Relaxed structures from a DFT study of Cu substituting for Co at the coincidence interface of B20 CoSi(001) with O-terminated α-quartz SiO2(0001)

They can include metastable forms and reference structures, such as a clean host or a free molecule. Learned potentials proposed many of the starting structures, and made any amorphous part.

A slab (Co80CuO84Si116, net moment 19.2 μB), relaxed in r2SCAN with the first 53 atoms held:
281
Lattice="8.7644 0 0 -4.3822 17.5288 0 0 0 35.24" pbc="T T F"
Si 1.779 1.91 15.223
Si 1.935 6.838 15.227
Si 5.923 9.866 15.174
Si 1.665 12.05 15.224
Si -2.712 14.77 15.237
Si 5.79 0.029 15.268
Si 5.902 5.007 15.296
O 5.599 11.293 15.894
O 2.257 5.487 15.989
O 2.32 0.68 16.086
O -2.026 13.551 16.119
O 5.605 1.396 16.151
O 0.958 2.953 16.174
O -3.425 15.816 16.23
O 1.158 16.252 16.186
O 5.63 6.295 16.271
O 6.083 8.739 16.335
O 1.351 13.187 16.349
O 1.503 8 16.36
O 1.635 10.843 16.373
O 6.093 3.86 16.478
Si -2.283 12.115 17.011
Si 5.41 2.585 17.376
Si 5.689 7.503 17.513
Co 2.191 9.478 17.699
Si 1.246 11.928 17.727
Si 1.324 3.064 17.773
Si 1.353 16.142 17.834
Si -3.097 16.15 17.826
Co 2.169 0.791 17.932
Co 6.529 5.221 17.875
Co 2.159 5.287 17.875
Si 1.224 7.343 17.906
Co -2.199 9.685 18.043
Co 2.145 14.01 18.05
Co 6.538 0.801 18.093
Co -2.212 14.024 18.121
Si -0.047 0.686 18.599
Si -0.047 5.081 18.567
Si -0.059 9.455 18.641
Si 4.325 13.792 18.649
Co 3.506 2.916 18.703
Si 4.292 5.077 18.677
Si 4.324 9.534 18.676
Co -0.844 11.763 18.687
Si 4.316 0.619 18.761
Co 7.871 2.94 18.836
Co -0.959 7.318 18.767
Co 3.523 7.393 18.766
Si -0.055 13.936 18.759
Co 3.342 11.687 18.855
Co -0.933 16.084 18.909
Co 3.48 16.097 18.883
O 3.845 3.495 6.537
O -0.76 5.772 6.503
O 3.691 8.119 6.61
O -0.443 11.12 6.559
O -0.391 16.173 6.606
O 7.13 1.285 6.724
O 3.472 12.951 6.709
O 6.384 2.272 7.752
O 1.08 4.445 7.753
O 1.141 9.523 7.782
O 2.355 15.03 7.894
O 2.38 5.024 8.036
Si -0.189 5.531 7.994
O 1.039 14.419 8.017
Si 3.525 3.781 8.1
Si 3.525 8.789 8.07
O 2.447 10.085 8.076
Si -0.079 10.649 8.058
Si 3.442 13.761 8.103
Si -0.117 15.638 8.099
Si 7.635 1.365 8.263
O 4.829 14.46 8.539
O 0.285 1.997 8.621
O 4.854 9.466 8.679
O 0.423 6.809 8.761
O -1.325 9.937 8.79
O -1.361 14.913 8.825
O 2.883 2.527 8.905
O 4.749 4.412 8.941
O 7.405 4.906 8.92
O 2.999 7.631 9.072
O 0.456 11.795 9.057
O 0.415 16.817 9.072
O 7.341 0.172 9.296
O 2.976 12.816 9.331
Si 6.137 9.56 9.646
Si -2.73 14.596 9.599
Si 1.5 2.198 9.67
Si 6.11 4.523 9.796
Si 1.61 7.197 9.773
Si 1.655 12.222 10.035
Si 1.652 17.113 10.054
O 6.429 8.149 10.385
O -2.521 13.224 10.433
O 1.638 0.843 10.515
O 6.429 3.105 10.526
O 1.101 8.462 10.643
O 1.169 3.412 10.685
O -3.101 15.757 10.658
O 1.896 5.977 10.791
O 5.816 10.654 10.8
O 2.116 15.768 10.815
O 2.126 10.935 10.896
O 5.866 5.638 10.951
O 5.538 0.689 11.129
O 1.07 13.334 11.066
Si -2.836 12.088 11.517
Si -2.987 17.122 11.492
Si 1.471 4.674 11.627
Si 6.085 7.112 11.561
Si 1.51 9.65 11.632
Si 5.983 2.118 11.729
Si 1.546 14.664 11.84
O 4.735 7.594 12.315
O 4.554 12.425 12.312
O 0.133 10.051 12.372
O 4.406 17.282 12.363
O 4.734 2.752 12.518
O 0.101 4.936 12.453
O -1.694 17.075 12.459
O 2.691 4.413 12.649
O -1.654 12.009 12.638
O 0.277 15.273 12.619
O 7.242 1.903 12.727
O -1.482 7.051 12.665
O 2.621 9.182 12.699
O 2.725 14.291 12.886
Si 8.181 0.797 13.449
Si 3.84 8.401 13.373
Si -0.636 11.012 13.386
Si -0.649 16.324 13.414
Si 3.779 3.597 13.492
Si -0.537 6.008 13.468
Si 3.833 13.282 13.465
O 0.701 1.519 14.086
O 0.283 17.455 14.11
O 0.656 6.79 14.221
O 4.749 9.492 14.164
O 0.441 11.907 14.206
O 4.72 4.654 14.304
O 4.942 14.137 14.266
O -1.428 10.052 14.431
O 3.054 2.633 14.542
O 3.242 7.379 14.458
O 3.067 12.247 14.477
O -1.493 15.451 14.475
O 7.267 0.055 14.585
O 7.303 5.211 14.551
Co 1.252 2.034 20.023
Si 2.147 4.277 20.018
Si 6.478 4.25 20.007
Co 5.619 6.395 20.035
Si 2.136 8.648 20.031
Co 1.223 10.75 19.995
Co 5.622 2.052 20.082
Co 1.256 6.405 20.056
Si 6.482 8.627 20.07
Co 5.625 10.805 20.12
Si -2.288 12.989 20.098
Si 2.108 13.035 20.115
Co -3.168 15.18 20.12
Si -2.281 17.414 20.115
Si 2.131 17.413 20.123
Co 1.238 15.189 20.168
Si 3.476 2.075 20.881
Si 7.877 2.071 20.9
Co 4.374 4.197 20.946
Si -0.891 6.441 20.861
Si 3.491 6.447 20.878
Si -0.913 10.83 20.864
Si 3.488 10.823 20.915
Si 3.488 15.203 20.945
Co 0.024 4.19 20.966
Co 0.009 8.586 20.97
Co 4.385 8.58 20.98
Co 0.008 12.945 21
Co 4.361 12.949 21.036
Si -0.917 15.202 20.967
Co 0.009 17.352 21.037
Co 4.375 17.356 21.031
Co 2.159 0.76 22.25
Co 2.18 5.112 22.22
Co 6.566 5.116 22.182
Co -2.211 9.499 22.231
Co 2.18 9.521 22.215
Co 6.572 0.762 22.265
Si 1.307 2.884 22.302
Si 5.672 2.894 22.28
Si 1.31 7.246 22.272
Si 5.694 7.25 22.282
Si 1.289 11.633 22.314
Si 5.7 11.642 22.339
Co -2.221 13.878 22.271
Co 2.19 13.882 22.28
Si -3.096 16.019 22.342
Si 1.293 16.03 22.367
Si -0.071 5.087 23.086
Si 4.316 5.07 23.095
Co -0.936 7.313 23.129
Co 3.449 7.296 23.136
Si 4.328 9.447 23.125
Si -0.09 9.47 23.102
Si -0.08 13.842 23.133
Si -0.075 0.696 23.165
Si 4.273 0.691 23.157
Co 3.443 2.931 23.155
Co 7.79 2.956 23.152
Co -0.933 11.683 23.186
Co 3.418 11.703 23.192
Si 4.322 13.833 23.174
Co -0.975 16.104 23.18
Co 3.419 16.074 23.199
Co 5.608 2.013 24.402
Co 1.257 6.368 24.416
Co 5.637 6.383 24.417
Si 2.157 8.602 24.44
Co 1.281 10.722 24.423
Co 1.239 2.024 24.459
Si 2.132 4.23 24.512
Si 6.506 4.271 24.518
Si 6.524 8.618 24.512
Co 5.637 10.759 24.473
Co 1.291 15.13 24.469
Co -3.158 15.156 24.494
Si -2.24 12.998 24.575
Si 2.138 12.964 24.636
Si -2.303 17.377 24.612
Si 2.104 17.383 24.591
Si -0.936 15.159 25.207
Si 3.482 2.046 25.297
Si 7.871 2.104 25.291
Co -0.014 4.243 25.334
Co 4.371 4.188 25.33
Si 3.527 6.418 25.316
Si -0.873 6.458 25.312
Co 4.399 8.54 25.341
Co 0 8.601 25.292
Co -0.038 13.044 25.327
Si 3.515 10.824 25.358
Si -0.788 10.87 25.439
Co 4.404 12.945 25.403
Si 3.52 15.123 25.408
Co -0.036 17.348 25.425
Co 4.288 17.393 25.366
Co 2.243 9.432 26.541
Co 6.456 1.005 26.628
Co 2.185 5.126 26.628
Co 6.556 5.197 26.627
Si 1.32 7.328 26.603
Co -2.17 9.514 26.617
Co 2.178 0.824 26.7
Co 2.151 13.73 26.847
Co -2.209 13.928 26.783
Co 2.2 16.283 26.798
Si 1.21 2.944 26.867
Si 5.682 7.312 26.932
Co 1.133 11.488 26.861
Si 5.732 11.611 26.94
Si 5.621 3.077 26.975
Co 0.207 15.192 27.105
Co -3.936 16.029 27.342
Si -0.136 0.834 27.442
Co 7.819 2.999 27.443
Si -1.669 16.28 27.406
Si 4.378 0.726 27.529
Si 4.345 5.198 27.528
Co -0.817 7.349 27.498
Co 3.417 7.3 27.486
Si 4.372 9.432 27.523
Si -0.037 9.502 27.526
Co 3.484 11.563 27.498
Cu 3.385 3.011 27.592
Si -0.079 5.072 27.601
Si -0.259 13.052 27.612
Si 4.423 13.63 27.633
Si 2.874 15.201 28.616
Si 1.526 6.416 28.748
Si 1.984 10.357 28.739
